Calculated properties

At the rev-vdW-DF2 level, BF2/Pt(111) shows a minimum adsorbate–surface B–Pt distance of 2.02 Å and an internal F-B bond length of the adsorbate of 1.33 Å.